{"formula": "Ni2InGe", "sg": "P21/m, monoclinic", "xc": "r2SCAN+rVV10", "formation energy per atom [eV per atom]": -0.21}
{"formula": "Zr3WN4", "sg": "Pm-3m, cubic", "xc": "DFT (r2SCAN)", "formation energy per atom [eV per atom]": -1.39}
{"formula": "Ti3Mo3B4", "sg": "Amm2, orthorhombic", "xc": "DFT (r2SCAN)", "formation energy per atom [eV per atom]": -0.71}
{"formula": "MnNi4", "sg": "Cmmm", "xc": "DFT (r2SCAN)", "formation energy per atom [eV per atom]": -0.16}